{"formula": "bare TiN(100) slab", "case": "reaction [C5H4N]* + RuCp2 → C5H5* + [C5H4N]Ru(C5H5)* (RuCp2 = bis(cyclopentadienyl)ruthenium) at a full inhibitor layer of pyridine (bound by pyridine → C5H4N* + ½ H2; 4.5 per nm²), 1.78 nm² cell", "xc": "optB88-vdW//r²SCAN+rVV10", "remark": "not checked against measurements; from a constrained structure, not a true saddle", "transition-state energy (relative to the separated reactants) [eV]": 5.44, "activation barrier (from the adsorbed state) [eV]": 6.18}
{"formula": "amorphous SiO2 with 4.1 OH/nm²", "case": "tetrakis(ethylmethylamido)hafnium adsorbed on a full inhibitor layer of butylphosphonic acid (bound by BuPO3H2 + OH* → PC4H10O3* + H2O; 3.4 per nm²), 1.45 nm² cell", "xc": "transition-state theory on optB88-vdW//r²SCAN+rVV10", "remark": "not checked against measurements; one patch of a glass that a learned potential made; the slab has a lower form; with estimated vibrations", "Arrhenius activation energy of molecular desorption (250 °C) [eV]": 1.27, "log10 of the rate constant of molecular desorption in s⁻¹ (150 °C)": 5.3, "log10 of the rate constant of molecular desorption in s⁻¹ (250 °C)": 8.2, "log10 of the rate constant of molecular desorption in s⁻¹ (350 °C)": 10.2}
{"formula": "4H-SiC", "sg": "P63mc", "case": "S on C's site, on the hexagonal site of C, net spin 0 μB at charge +2 and 1 μB at charge +1", "xc": "DD-r²SCAN", "remark": "such values missed their lab check", "relaxation energy (charge +2, from the geometry of charge +1) [eV]": 0.75, "Huang Rhys factor (charge +2, from the geometry of charge +1)": 13, "effective phonon energy (charge +2, along the +2/+1 configuration coordinate) [meV]": 56, "effective phonon energy (charge +1, along the +2/+1 configuration coordinate) [meV]": 46, "emission width at 0 K (hole capture at charge +1) [eV]": 0.53}
{"formula": "trisilylamine adsorbed on Ge(100)-(2×1), with one H on each dimer atom", "case": "coverage 0.78 per nm², intact", "xc": "r²SCAN+rVV10", "net Bader charge on the adsorbate [e]": -0.02, "vacuum level shift on adsorption [eV]": 0.00}
{"formula": "glassy InGaZnO4", "case": "O atom (bonded to 2 Ga and 1 Zn; to 1 In, 2 Ga and 1 Zn without the defect; 3.92 Å from the defect) at interstitial H (charge +1; as a hydroxyl; nearest metals Ga at 2.4 Å, Ga at 2.5 Å, Zn at 2.7 Å, Ga at 3.0 Å and Ga at 3.1 Å)", "xc": "DFT-r2SCAN", "remark": "such values missed their lab check; a learned potential made the glass", "quadrupole coupling C_Q of ¹⁷O [MHz]": 4.63, "field-gradient asymmetry η": 0.43}
{"formula": "the reaction Ru(cymene)(tmm)* → Ru(cyclo[C(CH(CH3)2)CHCHC(CH2)CHCH])(tmm)* + H* on Ru(0001) precovered with 5.0 H per nm²", "case": "1.59 nm² cell, cymene: p-cymene, tmm: trimethylenemethane", "xc": "harmonic transition-state theory on optB88-vdW//rev-vdW-DF2", "remark": "the same calculation in rev-vdW-DF2 missed its lab check on clean surfaces' barriers; the search may have missed a lower arrangement of the layer; may be too fast, as any rise to the separated fragments isn't counted", "log10 of the forward rate constant in s⁻¹ (200 °C)": 10.3, "log10 of the forward rate constant in s⁻¹ (300 °C)": 10.8, "log10 of the forward rate constant in s⁻¹ (400 °C)": 11.1}
{"formula": "β-Si3N4(0001) with 6.0 × 10¹⁴ OH/cm² and 6.0 × 10¹⁴ NH/cm²", "case": "etch step (*N)2(*NH)SiF + H2O(g) → (*N)(*NH)SiF(OH) + *NH (H2O breaking the Si-N back bond (to *N)), 1.50 nm² cell", "xc": "r²SCAN+rVV10", "remark": "the surface is metastable, as it has a lower form", "zero-point correction to the adsorption energy before reaction [eV]": 0.09, "zero-point correction to the reaction energy (from the separated reactants to the product) [eV]": 0.12}
{"formula": "MoO2(C2H5)F* → MoO2(C2H4)F* + H* on Mo(110)", "xc": "RPBE//rev-vdW-DF2", "remark": "this method puts whole depositions too far uphill", "reaction energy (each species adsorbed separately) [eV]": -0.57}
{"formula": "free-standing (010) slab of polar orthorhombic (Pca21) HfO2 with 8 cation layers", "case": "polar axis c, with 2 H2O taken up on each face per 26 Å² cell", "xc": "PBEsol on r²SCAN+rVV10 geometries", "remark": "not checked against measurements; sensitive to the arrangement of H", "magnitude of the difference between its faces' vacuum levels [eV]": 0.00}
{"formula": "clean Si(001)-2×1 with rebonded SB steps", "case": "reaction BH3(g) → BH2* + H* (dissociative adsorption) at two neighbouring rebonded atoms at a step's foot (bare Si and bare Si), 4.73 nm² cell", "xc": "RPBE//r²SCAN+rVV10", "remark": "not checked against measurements; a structure isn't fully relaxed; its electronic state is in doubt; the steps were kept buckled, though a level form with spins is lower in some methods", "reaction energy (from the separated reactants to the product) [eV]": -1.66}
{"formula": "RuAl", "sg": "Pm-3m", "case": "O migration by the interstitial mechanism, under 1 bar of O2, as if the solution stayed dilute and no compound formed", "xc": "r²SCAN+rVV10 + harmonic transition-state theory on rescaled r²SCAN geometries and vibrations", "remark": "not checked against measurements; beyond the dilute limit, so only a formal value", "log10 of the permeability in atoms/(m s) (100 °C)": 8.4, "log10 of the permeability in atoms/(m s) (400 °C)": 12.7, "log10 of the permeability in atoms/(m s) (800 °C)": 14.8}
{"formula": "atomic S on m-ZrO2(-111) with 4.5 bridging OH per nm² (hydroxylated surface)", "case": "coverage 0.75 per nm²", "xc": "r²SCAN+rVV10", "remark": "not checked against measurements", "adsorption energy (negative if bound) [eV]": -2.42}